First-principles data

Formula & System & Method & Remark & Result \\
\hline
the reaction Ru(Me-amd)* + H* → Ru* + HMe-amd* on Ru(0001) & HMe-amd: N,N'-dimethylacetamidine, Me-amd: N,N'-dimethylacetamidinate & rev-vdW-DF2 & this method missed its lab check; the saddle is only one stage's, and another may be higher; DFT didn't follow the whole path & activation barrier with respect to the separately adsorbed reactants 1.26 eV \\
the reaction Rh(C2H4)2(Cp)* → Rh(cyclo[CCHCHCHCH])(C2H4)2* + H* on Rh(111) precovered with 5.1 O per nm² & 1.57 nm² cell & harmonic transition-state theory on r²SCAN+rVV10//rev-vdW-DF2 & the same calculation in rev-vdW-DF2 missed its lab check on clean surfaces' barriers; the slab's lower magnetic state isn't used; may be too fast, as any rise to the separated fragments isn't counted & log₁₀ of the forward rate constant k$_f$ (s⁻¹) at 200 °C 9.5; log₁₀ of the forward rate constant k$_f$ (s⁻¹) at 300 °C 10.0; log₁₀ of the forward rate constant k$_f$ (s⁻¹) at 400 °C 10.4 \\